Calculated properties

formula & functional & electron barrier from the lower sheet into the upper [eV] \\
\hline
W$_{0.25}$Mo$_{0.75}$Se$_{2}$/WTeS van der Waals heterostructure & r2SCAN+rVV10 with HSE06 band edges & 0.614 \\
InSe on SnS2 & r2SCAN+rVV10 with HSE06 band edges & 0.838 \\